Calculated properties

interstitial B at the Σ3 (111)[1-10] symmetric tilt grain boundary in fluorite NiSi2, 1 solute atom per 0.88 nm²; r2SCAN (remark: not checked against measurements); segregation energy from an interstitial site in bulk NiSi2 (negative if bound) (most stable site): -3.49 eV